formula & case & method & remark & desorption energy of the etching product [eV] \\
\hline
clean α-Al$_2$O$_3$(0001) & reaction AlCl3(CO)* + 3 H* (on O) → Al vacancy holding 3 H + AlCl3(CO)(g) at a top Al atom (originally bonded to 3 O), 1.37 nm² cell & r²SCAN+rVV10 & not checked against measurements; a state may be metastable & 2.82 \\
F-covered monoclinic HfO$_2$($\bar{1}$11), 18.3 F atoms/nm² & reaction Hf(CH3CN)* + 4 F* → Hf vacancy + HfF4(CH3CN)(g) at a top Hf atom (originally bonded to already come out onto the surface, 6.3 Å from its site, and has 6 F), in a rebuilt form of the surface, 1.31 nm² cell & ωB97M-V//r²SCAN+rVV10 & not checked against measurements; the surface has many rebuilt forms, and lower ones may exist; the surface is metastable, as it has a lower form & 3.44 \\
glassy AlF$_3$ & reaction AlH2* + F* → Al vacancy + AlH2F(g) at a top Al atom (originally bonded to 5 F), 1.39 nm² cell & HSE06-D3(BJ)//r²SCAN+rVV10 & not checked against measurements; a state may be metastable; one site of one small amorphous model & 3.41 \\